Task: estimate the HSE06 result for Ga on Si's site next to a vacancy of Si in diamond cubic Si (Fd-3m) (net spin 1 μB at charge 0 and 2 μB at charge -1) (remark: the spin is unsure; from an extrapolated curve; such barriers missed their lab check, and real ones can be far lower).
Answer: E_b,p (classical, CC diagram, q = -1 before capture) 0.74 eV

Task: estimate the r²SCAN+rVV10 + harmonic transition-state theory on rescaled r²SCAN geometries and vibrations result for interstitial Ar diffusion in Mo (Im-3m) (remark: not checked against measurements; most of the impurity would be trapped at vacancies, so a measured diffusivity would be lower).
Answer: log10 diffusivity (m²/s, T = 100 °C) -9.7, log10 diffusivity (m²/s, T = 400 °C) -8.6, log10 diffusivity (m²/s, T = 800 °C) -8.0, diffusion E_a (local Arrhenius slope, 400 °C) 0.19 eV and common logarithm of the diffusion frequency factor D₀ in m²/s at 400 °C -7.2